r2SCAN on HSE06 geometries run on monoclinic hafnium oxide, Hᵢ-Hᵢ complex, charge +1, spin 1/2, about C1 symmetry, nucleus: Hf with 7 O at 2.05 to 2.26 Å, 5.64 Å from the atom with the most spin (remark: hardly checked against measurements for such a metal; this charge is never the stable one; the orbital term is left out, and may be large; the isotropic part lacks core polarization) finished: isotropic hyperfine coupling constant of ¹⁷⁷Hf = 13.9 MHz, axial part (A∥ − A_iso)/2 of the ¹⁷⁷Hf hyperfine tensor = -0.38 MHz